First-principles data

r2SCAN+SOC predicts that RuRhGa2 [P4/mmm] has a density of states N(E) averaged over approximately E_F ± 0.4 eV of 0.392 states/eV per atom.
HSE06 gives V5W4 [I4/mmm] a density of states N(E) averaged over approximately E_F ± 0.4 eV of 0.845 states/eV per atom.
r²SCAN gives Sc3ZnAl3Si2(10-10) surface [P-62m] (thickness t = 17.4 Å) a work function φ of 3.34 eV.
PET-OMAD-S+D3(BJ) (machine-learned potential) gives Te2As2S [C2/m] a bulk modulus of 57 GPa.